First-principles data

Within r²SCAN, orthorhombic yttrium cobalt germanide Y2Co5Ge4 [Fmmm] is found to have a net spin moment of 0.00 μ_B/atom. Within r²SCAN, orthorhombic lanthanum indium germanide La2In2Ge [Cmcm] is found to have a net spin moment of 0.08 μ_B/atom. monoclinic chromium rhenium oxide CrRe2O8 [C2/m] was studied in r²SCAN+U+rVV10, where its net spin moment equals 0.00 μ_B/atom. Within r²SCAN, rhombohedral Ba-Au-In compound Ba6AuIn [R-3] is found to have a net spin moment of 0.00 μ_B/atom. Within r²SCAN, Sc4Zn3Sn [R-3m] is found to have a net spin moment of 0.00 μ_B/atom. hexagonal ordered Ba0.5Sr0.5 [P-6m2] was studied in r²SCAN, where its net spin moment equals 0.03 μ_B/atom. Within r²SCAN, orthorhombic yttrium iron boride Y3FeB7 [Cmcm] is found to have a net spin moment of 0.05 μ_B/atom. monoclinic sodium lithium neptunium sulfide Na2LiNp3S6 [C2/m] was studied in r²SCAN, where its net spin moment equals 0.00 μ_B/atom. Within r²SCAN, monoclinic Ba-Cu-Ga compound Ba8CuGa2 [C2/m] is found to have a net spin moment of 0.00 μ_B/atom. Within r²SCAN+U, cubic rubidium strontium nickel fluoride Rb2SrNiF6 [Fm-3m] is found to have a net spin moment of 0.00 μ_B/atom. BaCu(PO4)F [P212121] was studied in r²SCAN, where its net spin moment equals 0.12 μ_B/atom. cubic copper tungsten oxide Cu3WO6 [Pa-3] was studied in r²SCAN+U, where its net spin moment equals 0.00 μ_B/atom. Within r²SCAN+rVV10, monoclinic Ta2MoSeS5 [Cm] is found to have a net spin moment of 0.00 μ_B/atom. Within r²SCAN, monoclinic Y2WCrSi2C [Cm] is found to have a net spin moment of 0.10 μ_B/atom. orthorhombic Cu2AsO5 [Cmcm] was studied in r²SCAN, where its net spin moment equals 0.00 μ_B/atom. orthorhombic Y-Ag compound Y3Ag2 [Pbam] was studied in r²SCAN, where its net spin moment equals 0.00 μ_B/atom. orthorhombic Sr-Ni compound Sr3Ni2 [Cmmm] was studied in r²SCAN, where its net spin moment equals 0.06 μ_B/atom. Sr4Sb2N [I4/mmm] was studied in r²SCAN+rVV10, where its net spin moment equals 0.05 μ_B/atom. cubic ordered Ba0.875Ca0.125 [Fm-3m] was studied in r²SCAN, where its net spin moment equals 0.00 μ_B/atom. rhombohedral silver zirconium fluoride Ag6ZrF12 [R-3] was studied in r²SCAN, where its net spin moment equals 0.11 μ_B/atom. Within r²SCAN+rVV10, monoclinic potassium bismuth plutonium selenide K2BiPuSe4 [P2/m] is found to have a net spin moment of 0.62 μ_B/atom. Within r²SCAN, tetragonal sodium copper rhodium fluoride NaCuRhF6 [P42nm] is found to have a net spin moment of 0.00 μ_B/atom. Within r²SCAN, monoclinic barium chromium nitride Ba8Cr3N8 [C2/m] is found to have a net spin moment of 0.00 μ_B/atom. Within r²SCAN+U, monoclinic potassium iron indium fluoride KFeInF6 [C2/c] is found to have a net spin moment of 0.44 μ_B/atom.